First-principles data

Compound; Symmetry; System; Method; Remark; Result
NiCl on δ-Ni2Si(100) in the b < a < c setting, Ni-terminated, precovered with CH3 (7.6 nm⁻²); -; lateral cell area: 1.05 nm²; RPBE//rev-vdW-DF2; "the same calculation in rev-vdW-DF2 missed its lab check on clean surfaces; the surface itself rearranges; the layer rearranges into a higher form than its reference, and a lower one may exist; the search may have missed a lower arrangement of the layer"; "energy of formation from Ni(s), HCl(g) and H2(g) 0.29 eV; change in adsorption energy relative to the clean surface (positive = weaker binding) 1.32 eV"
α-cristobalite SiO2(101) slab bearing 4.9 single silanols (≡Si-OH) per square nanometer of surface; -; band of the umbrella of CH3 bonded to O (3 modes per cell) at the reacting site before the step O-Hf(OMe)3* + H2S → O-Hf(OMe)2(SH)* + MeOH (earlier: Hf(OMe)4 monomer binds at O-H and loses OMe as MeOH), A_cell = 1.6 nm²; DFT (PBEsol); such values missed their lab check in r2SCAN+rVV10; intensity-weighted harmonic frequency ΣI_iω_i/ΣI_i 1407 cm-1
Hf(NH3)F(ads) → Hf(NH2)F(ads) + H(ads) on HfN(100) with mixed Hf/N termination; -; -; rev-vdW-DF2; the barrier may be too low, as DFT didn't follow the whole path; "transition-state N–H bond length for the bond being broken 1.27 Å; ν_imag of the transition state (magnitude, slab frozen) 1109 cm-1; net charge on the adsorbate at the saddle point (Bader partitioning) -0.14 e; zero-point energy contribution to the forward activation barrier -0.16 eV"
zinc-blende carborundum; -; P_Si-V_C associate, 3C polytype, charge 0, spin 1/2, about Cs symmetry, nucleus: Si with 4 C at 1.87 to 1.89 Å, 3.03 Å from the atom with the most spin; PBEsol on HSE06 geometries; "another electronic state than HSE06's; the isotropic part lacks core polarization"; "isotropic part of the ²⁹Si hyperfine tensor -5.64 MHz; axial spin-dipolar term b of the ²⁹Si A-tensor (A∥ = a_iso + 2b) -1.66 MHz"
wurtzite GaN; P63mc; Li on Ga's site next to Mg on Ga's site, in its lowest form at each charge; DD-r²SCAN; not checked against measurements; "lowest principal elastic dipole moment at charge -1 and EF = Ev (positive sign: defect expands the lattice) 5.8 eV; middle eigenvalue of the elastic dipole tensor, charge state -1, EF at the valence band maximum (positive for lattice expansion) 8.6 eV; maximum principal elastic dipole, charge -1, EF − E_VBM = 0 (positive for expansion) 10.1 eV"
zinc-blende CdTe; F-43m; Ag on Cd's site next to Cl on Te's site, charge 0, atom: Te with 1 Ag at 2.71 Å and 3 Cd at 2.80 to 2.82 Å, 2.7 Å from the defect; r²SCAN ΔSCF; such values missed their lab check, which had only other elements; "change in tellurium 3d binding energy from its perfect-crystal value -0.19 eV; initial-state contribution to the Te 3d core-level shift relative to the perfect crystal -0.21 eV; screening contribution to the Te 3d binding-energy shift with respect to the pristine crystal 0.02 eV"
theta-aluminum(III) oxide; C2/m, monoclinic; Pd_i center, in the lowest-energy configuration along its migration path; DFT (PBEsol); "a rival form or path lies close; not checked against measurements"; "defect relaxation volume in charge state +2 at EF = E_VBM 14.3 Å³; relaxation volume at charge +2, Fermi level at the bottom of the conduction band 28.6 Å³"
surface reaction Si3H8* + Cl* ⟶ SiH3SiH2SiH2* + HCl* over Si-terminated TaSi2(10-12) with 7.9 nm⁻² of preadsorbed Cl; -; lateral cell area: 1.53 nm²; r²SCAN+rVV10//rev-vdW-DF2; "the same calculation in rev-vdW-DF2 missed its lab check on clean surfaces' barriers; the layer has a lower arrangement that the search missed; the barrier may be too high, as the path starts above the reactants' lowest state; the surface itself rearranges; the layer rearranges into a higher form than its reference, and a lower one may exist; may include a further rebuilding of the surface; the clean surface was searched harder than the layer; it binds differently on the clean surface; the clean surface's value is doubtful"; ΔETS relative to the clean surface (gas-phase reference for both) 3.69 eV
Ir(111), with a quarter layer of O in fcc hollows (2×2); -; "C atom (in C9H15Pt; bonded to 3 H and Pt; 4.0 Å above the adsorbate-free surface's top heavy atom; one of 2 alike) of the adsorbed product of the step Pt(MeCp)Me3 → C9H15Pt* + H* (Pt(MeCp)Me3 dissociates at a C-H bond of the ring's methyl), coverage 0.98 per nm²"; r²SCAN ΔSCF on r²SCAN+rVV10 geometries; "not checked against measurements; the product may have lower forms; a charge-transfer final state, so the main line may lie higher"; C 1s BE shift (adsorbate-free surface WF added, ref. C bonded to 3 H and Pt in MeCpPtMe3 gas) 0.35 eV
bixbyite In2O3; Ia-3; Hf on In's site next to interstitial O, charge 0, spin 1/2, on the In site with 6 O at a mean 2.19 Å, about C1 symmetry, nucleus: In with 6 O at 2.12 to 2.27 Å, 2.58 Å from the atom with the most spin; PBEsol on HSE06 geometries; this charge is never the stable one; ∫(ρ↑ − ρ↓) dV over the atom's Voronoi cell 0.005 electrons
hexagonal La2O3; P-3m1; Si on La's site next to interstitial O, charge 0, spin 1/2, about C1 symmetry, nucleus: La with 7 O at 2.37 to 2.72 Å, 2.49 Å from the atom with the most spin; HSE06 hybrid DFT; "this charge is never the stable one; the isotropic part lacks core polarization"; "isotropic HFCC for lanthanum-139 74.5 MHz; lanthanum-139 axial hyperfine parameter b (with A∥ = a + 2b) 28.9 MHz"
reaction Rh(C2H4)2(acac)* → Rh(C2H4)2* + acac* on Rh(211) precovered with 1.7 acac per nm²; -; 1.78 nm² cell, acac: acetylacetonate; r²SCAN+rVV10//rev-vdW-DF2; "the same calculation in rev-vdW-DF2 missed its lab check on clean surfaces' barriers; a lower path may have been missed; DFT didn't follow the whole path; the slab's lower magnetic state isn't used"; barrier height from the adsorbed reactant to the transition state 0.69 eV
amorphous HfO2 between W(110) electrodes with 6.2 more O per nm²; -; "W atom (bonded to 1 H at 1.89 Å, 1 O at 2.33 Å and 6 W at 2.67 to 3.22 Å; bonded to the added H; in the electrode's outer plane) at H on O's site (1.3 Å outside the electrode's outer plane) in a stack"; LAK ΔSCF on r²SCAN geometries; "atoms' shifts narrowly missed their lab check; one small model of the interface; the stack has a lower, rebuilt form"; ΔBE (W 4f, same atom, with defect minus without) -0.25 eV
rearranged amorphous HfO2 with F; -; recoil ejection of O from the surface, single trajectory, O bonded to 2 Hf atoms of the slab and 2.49 Å lower than the highest atom, given 13.32 eV of kinetic energy along the outward normal, 1.19 nm² supercell, T = 0 K; r²SCAN molecular dynamics; a learned potential made the glass; "local magnetic moment in the atomic spheres of the O at 4.33 fs 0.00 μ_B; local magnetic moment in the atomic spheres of the O at 9.06 fs 0.00 μ_B; local magnetic moment in the atomic spheres of the O at 13.57 fs 0.49 μ_B; local magnetic moment in the atomic spheres of the O at 20.06 fs 0.74 μ_B; local magnetic moment in the atomic spheres of the O at 27.84 fs 1.08 μ_B; local magnetic moment in the atomic spheres of the O at 35.35 fs 1.23 μ_B"
tantalum occupying one tungsten site in a single layer of 2H-WSe2 in vacuum with both in-plane lattice constants expanded by 4%; -; -; HSE06 hybrid DFT; "a lower bound, as the guest's own compounds aren't counted; not checked against measurements"; "defect formation energy in the neutral charge state, W-rich limit, bulk bcc Ta as the Ta reservoir -1.07 eV; defect formation energy in the neutral charge state, Se-rich limit, bulk bcc Ta as the Ta reservoir -2.87 eV"
a-InGaO (In:Ga = 1:2); -; "Ga atom (neighbours O at 1.81, 1.88 and 1.94 Å; H at 1.53 Å; nearest metal Ga at 3.04 Å; 1.53 Å from the defect) at an O vacancy holding two H (charge 0; as two H on metals; the missing O was bonded to 2 Ga; nearest metals Ga at 1.7 Å, Ga at 1.9 Å, Ga at 2.6 Å, In at 3.4 Å and In at 3.5 Å)"; r²SCAN ΔSCF; "not checked against measurements; a learned potential made the glass; includes a lasting rearrangement of the glass"; ΔBE(Ga 2p) relative to the Ga mean in the defect-free film 0.06 eV
gaseous OH; -; name: hydroxyl radical; binary-encounter-Bethe (BEB) theory on G0W0 levels//ωB97X-D3(BJ); not checked against measurements; "total electron-impact ionization cross section Q_ion(200 eV) 1.74 Å²; total electron-impact ionization cross section Q_ion(500 eV) 1.11 Å²; total electron-impact ionization cross section Q_ion(1000 eV) 0.691 Å²"
Zr-substituted perovskite PbTiO3 (2 Zr on Ti sites per 8 formula units); -; unstressed P4mm structure, one quasi-random configuration, a ≤ b ≤ c in pseudocubic notation; DFT-LDA; "the same calculation in r2SCAN+rVV10 missed its lab check; functionals give different forms of the perovskite cell; the cell is polar, so this may be a frozen ferroelectric's response"; "soft-mode frequency (E ∥ a) 67 cm-1; frequency of the b-polarised soft phonon 67 cm-1; polar soft-mode frequency ωSM along c 144 cm-1; soft-mode fraction of the ionic dielectric constant along a 0.71; fraction of the b-axis ionic permittivity due to the soft mode 0.71; soft-mode share of the c-axis lattice permittivity 0.13"
acid hydrolysis of the Ge-O bond in GeH3-OH by aqueous H3O⁺; -; 3 additional explicit water molecules, 1 M etchant, associative mechanism; B3LYP-D4/C-PCM; this method missed its lab check; Gibbs free energy increase at 25 °C between the two points that define the ωB97M-V barrier 30.8 kJ mol⁻¹
a-GaZnO (Ga:Zn = 1:2); -; "Ga atom (bonded to 4 O; 3.76 Å from the defect) at an O vacancy holding two H (charge 0; as two H on metals; the missing O was bonded to 4 Zn; nearest metals Zn at 1.6 Å, Zn at 1.8 Å, Zn at 2.3 Å, Zn at 2.6 Å and Zn at 3.4 Å)"; r2SCAN meta-GGA; "such values missed their lab check; a learned potential made the glass"; "⁷¹Ga QCC (C_Q) 16.0 MHz; quadrupolar asymmetry 0.45"
clean TiN(100) surface; -; ordered monolayer of the carboxylic acid C12H24O3 (R-COOH → RCOO* + ½ H2, R = 11-hydroxyundecyl), Γ = 3.2 molecules nm⁻², 2/cell; rev-vdW-DF2; this kind of calculation missed its lab check; SAM thickness (uncoated surface's top atom to molecules' top atom, H atoms excluded) 11.2 Å
amorphous Si3N4 with one added Hf atom; -; charge state q = 0, arithmetic mean over cells; r²SCAN+rVV10 on r²SCAN geometries; "not checked against measurements; a learned potential made the glass; the guest binds to a flaw of the glass in some cells; a lower path may be missing"; diffusion barrier for 10 Å of travel starting at the global-minimum site 5.87 eV
wurtzite AlN; P63mc; Be on Al's site next to Sc on Al's site, charge 0, spin 1/2, about C1 symmetry, nucleus: Sc with 4 N at 2.04 to 2.08 Å, part of the defect, 3.78 Å from the atom with the most spin; HSE06 hybrid DFT; not checked against measurements; "⁴⁵Sc quadrupolar coupling constant CQ -11.0 MHz; η_EFG 0.81"
a-InGaO (In:Ga = 1:5); -; "Ga atom (bonded to 4 O; 3.19 Å from the defect) at an O vacancy with one H 2.8 Å away (charge -1; as H on metal; the missing O was bonded to 3 Ga; the metals nearest to the vacant site are Ga at 1.5 Å, Ga at 1.7 Å, Ga at 2.2 Å, Ga at 3.2 Å and Ga at 3.3 Å)"; LAK on r²SCAN geometries; "such values missed their lab check; a learned potential made the glass; metals trap two of the electrons, and in HSE06 such forms are almost never as stable as charge +1"; ⁷¹Ga QCC (C_Q) -15.9 MHz
amorphous TiSi with one added In atom; -; largest interstitial voids as initial sites, relaxed, arithmetic mean over sites; r2SCAN meta-GGA; "not checked against measurements; a learned potential made the glass"; insertion energy relative to bulk In 1.45 eV
In-Ga-Zn oxide (amorphous, 1:3:6 metal atomic ratio); -; "Zn atom (with a share of the trapped electrons; neighbours O at 2.02, 2.03 and 2.05 Å; nearest metal Zn at 2.43 Å; 2.4 Å from the defect) at an O vacancy (charge 0; the missing O was bonded to 1 Ga and 3 Zn; nearest metals Zn at 1.5 Å, Ga at 2.2 Å, Zn at 2.4 Å, Zn at 2.6 Å and Ga at 3.1 Å)"; LAK ΔSCF on r²SCAN geometries; "not checked against measurements; a learned potential made the glass; it may ionize in a larger cell"; ΔBE(Zn 2p) relative to the Zn mean in the defect-free film -0.33 eV
Pca2_1 Hf0.5Zr0.5O2 (001) slab in vacuum (6 cation layers); -; polar along c, alternating Hf/Zr cation planes, 26 Å² surface cell with 3 H2O added per face, faces named after the polarization direction as cut; r²SCAN on r²SCAN+rVV10 geometries; "not checked against measurements; the film left that phase as it relaxed, and what it became depends on the search"; "slab energy in excess of the bulk crystal and free H2O at 0 K, divided by the total area of both surfaces -0.532 J m-2; formation energy relative to monoclinic P21/c bulk and gas-phase H2O at 0 K -91.0 meV per cation"
Mo at the coincidence interface of Rh(111) with Ta-terminated WC-type TaN(0001); -; one solute atom per 1.00 nm², matched at 16:13 surface cells, rotated by 13.9°, TaN strained by 1.5% and 1.5%; r2SCAN meta-GGA; "not checked against measurements; an idealized interface, with no sites tried inside the TaN; the host has moments that may be an artifact; the conductor would break within itself first"; surface segregation energy, substitutional solute in bulk Rh to the Rh fracture surface, negative if bound -0.29 eV
OH on the Co(0001) surface covered by one monolayer of H occupying fcc threefold hollows; -; undissociated, 1.19 molecules/nm²; rev-vdW-DF2; "not checked against measurements; at best metastable, as a reacted form is lower in r2SCAN+rVV10; a bond of the surface opens"; adsorption energy E_ads (negative = exothermic) -2.11 eV
gaseous TeCl(NEt2); -; name: chloro(diethylamido)tellurium; binary-encounter-Bethe (BEB) theory on G0W0 levels//ωB97X-D3(BJ); not checked against measurements; "total electron-impact ionization cross section Q_ion(70 eV) 23.2 Å²; total electron-impact ionization cross section Q_ion(100 eV) 22.1 Å²; total electron-impact ionization cross section Q_ion(200 eV) 17.0 Å²; total electron-impact ionization cross section Q_ion(500 eV) 9.71 Å²; total electron-impact ionization cross section Q_ion(1000 eV) 5.82 Å²"
nitrided SiO2 on the polar faces of 4H-SiC; -; "O atom (bonded to 2 Si at 1.61 to 1.68 Å with an angle of 125°; 2.5 Å from the defect's centre; 0.9 Å into the amorphous SiO2 from the interface at the Si face (0001) of 4H-SiC) at an O vacancy with added H (charge +1; 0.8 Å into the amorphous SiO2 from the interface at the Si face (0001) of 4H-SiC) in a stack"; HSE06 hybrid DFT; "one small model of the interface; a lower structure may be missing"; ground-state IAO charge of O -0.87 e
Ni3Sn4; C2/m, monoclinic; Ni3Sn4-type structure, axes b < c < a, β = 105°, in shear on (001) along [010], other stresses relaxed; DFT (PBEsol); -; "true (Cauchy) shear stress when sheared by 1.4% 0.93 GPa; true (Cauchy) shear stress when sheared by 3.5% 2.33 GPa; true (Cauchy) shear stress when sheared by 7% 4.53 GPa; true (Cauchy) shear stress when sheared by 10.5% 6.55 GPa; true (Cauchy) shear stress when sheared by 14% 8.26 GPa; true (Cauchy) shear stress when sheared by 17.5% 9.39 GPa"